Computed values

Q: What does r2SCAN meta-GGA give for a UIr₃B₂(213̄1) slab (P6/mmm, #191)?
A: The surface energy is 2.13 J/m².